Simulation summary

compound, system, functional, remark, result
amorphous HfO2 bearing 6.7 fluorine atoms per square nanometer, "surface Hf atom (bonded to 6 O, and to F of the adsorbate; 3.7 Å below the adsorbate-free surface's top heavy atom) beside intact adsorbed MoF6, 0.84 nm⁻² coverage", r2SCAN ΔSCF on r2SCAN+rVV10 geometries, "its lab check passed, but had no case like this; one small patch, and a learned potential made the glass; the surface is metastable, as it has a lower form; a bond of the surface opens; less sure for a transition metal in a compound", core-level Hf 4f7/2 binding-energy shift (relative to the substrate's own line) 0.29 eV; initial-state part of the Hf 4f7/2 shift (relative to the substrate's own line) 0.22 eV; final-state (screening) part of the Hf 4f7/2 shift (relative to the substrate's own line) 0.07 eV
β-Si3N4(0001) with 6.0 NH2 and 6.0 NH per nm², "Hf atom (in Cl5H5HfN3Si2; bonded to 3 N, and to 4 N of the surface) of the adsorbed product of the step Hf-N-H* + Si2Cl6 → Hf-N-Si(SiCl3)Cl2* + HCl (earlier: HfCl4 binds at N-H and loses Cl as HCl, then NH3 replaces the grafted group's Cl with NH2, releasing HCl (three times); SiCl3 = trichlorosilyl), coverage 0.67 per nm²", r2SCAN ΔSCF on r2SCAN+rVV10 geometries, not checked against measurements; the product may have lower forms; less sure for a transition metal in a compound, core-level Hf 4f7/2 binding-energy shift (relative to Hf bonded to 4 Cl in gaseous HfCl4) -4.82 eV; initial-state part of the Hf 4f7/2 shift (relative to Hf bonded to 4 Cl in gaseous HfCl4) -3.53 eV; final-state (screening) part of the Hf 4f7/2 shift (relative to Hf bonded to 4 Cl in gaseous HfCl4) -1.29 eV
amorphous SiO2 bearing 4.1 fluorine atoms per square nanometer, "Hf atom (bonded to 4 F, and to 2 O of the surface) of intact adsorbed HfF4, 0.69 nm⁻² coverage", HSE06 ΔSCF on r2SCAN+rVV10 geometries, "not checked against measurements; one small patch, and a learned potential made the glass; the surface is metastable, as it has a lower form; less sure for a transition metal in a compound", core-level Hf 4f7/2 binding-energy shift (relative to Hf bonded to 4 F in gaseous HfF4) -1.29 eV
amorphous InGaZnO4 with 6.9 OH per nm², "Hf atom (in Cl2HHfO; bonded to O and 2 Cl, and to 3 O of the surface) of the adsorbed product of the step O-HfCl3* + H2O → O-HfCl2(OH)* + HCl (earlier: HfCl4 binds at O-H and loses Cl as HCl), coverage 0.86 per nm²", r2SCAN ΔSCF on r2SCAN+rVV10 geometries, "not checked against measurements; one small patch, and a learned potential made the glass; the surface is metastable, as it has a lower form; the product may have lower forms; less sure for a transition metal in a compound", core-level Hf 4f7/2 binding-energy shift (relative to Hf bonded to 4 Cl in gaseous HfCl4) -3.15 eV; initial-state part of the Hf 4f7/2 shift (relative to Hf bonded to 4 Cl in gaseous HfCl4) -2.11 eV; final-state (screening) part of the Hf 4f7/2 shift (relative to Hf bonded to 4 Cl in gaseous HfCl4) -1.04 eV
clean TiN(100), "Hf atom (bonded to 10 C and 2 Cl) of intact adsorbed HfCp2Cl2, 0.86 nm⁻² coverage", PBEsol ΔSCF on r2SCAN+rVV10 geometries, "not checked against measurements; a charge-transfer final state, so the main line may lie higher; less sure for a transition metal in a compound", "core-level Hf 4f7/2 binding-energy shift (relative to Hf bonded to 2 Cl and 10 C in gaseous HfCp2Cl2, after adding the adsorbate-free surface's work function) -3.42 eV"
hydroxylated monoclinic ZrO2(-111) surface (4.5 bridging OH/nm²), "Hf atom (bonded to O and 11 C, and to O of the surface) of intact adsorbed Hf(MeCp)2Me(OMe), 0.75 nm⁻² coverage", HSE06 ΔSCF on r2SCAN+rVV10 geometries, not checked against measurements; less sure for a transition metal in a compound, core-level Hf 4f7/2 binding-energy shift (relative to Hf bonded to O and 11 C in gaseous Hf(MeCp)2Me(OMe)) 0.02 eV
clean β-Ga2O3(010) surface, "Hf atom (bonded to 3 N and C, and to 2 O of the surface) of intact adsorbed HfCp(NMe2)3, 0.73 nm⁻² coverage", r2SCAN ΔSCF on r2SCAN+rVV10 geometries, "not checked against measurements; the surface is metastable, as it has a lower form; partly dissociated, with a bond stretched by over 18%; a bond of the surface opens; less sure for a transition metal in a compound", core-level Hf 4f7/2 binding-energy shift (relative to Hf bonded to 3 N and 5 C in gaseous HfCp(NMe2)3) 2.05 eV; initial-state part of the Hf 4f7/2 shift (relative to Hf bonded to 3 N and 5 C in gaseous HfCp(NMe2)3) 3.03 eV; final-state (screening) part of the Hf 4f7/2 shift (relative to Hf bonded to 3 N and 5 C in gaseous HfCp(NMe2)3) -0.98 eV
unpassivated Si(111) surface in the 2×2 adatom–rest-atom structure, "Hf atom (bonded to 4 Cl, and to Si of the surface) of intact adsorbed HfCl4, 0.65 nm⁻² coverage", r2SCAN ΔSCF on r2SCAN+rVV10 geometries, "not checked against measurements; the real surface's full reconstruction is left out; partly dissociated, with a bond stretched by over 18%; at best metastable, as a reacted form is lower; less sure, as electrons probably drifted into a level that the hole pulls down; less sure for a transition metal in a compound", core-level Hf 4f7/2 binding-energy shift (relative to Hf bonded to 4 Cl in gaseous HfCl4) -2.55 eV; final-state (screening) part of the Hf 4f7/2 shift (relative to Hf bonded to 4 Cl in gaseous HfCl4) -2.28 eV